DFT results

At the r2SCAN meta-GGA level, Ba2NF in R-3m shows a heat of formation of -1.97 eV/atom.
At the DFT (PBEsol) level, MgCdCu2O4 in R3m, No. 160 (remark: doubtful) shows a heat of formation of -1.08 eV/atom.